First-principles data

Calculations on trigonal TiSnS3Se (P3m1, #156) (under +1.6% of biaxial strain in the (0001) plane) with PBE+D3(BJ) yield a calculated energy gap between occupied and unoccupied states of 0.051 eV.
Experiment gives WN (phase not stated) a work function of 5 eV. Calculations on the δ-WN (11-20) surface (P-6m2, #187) (5.7 Å film) with PBE yield a work function Φ of 4.42 eV.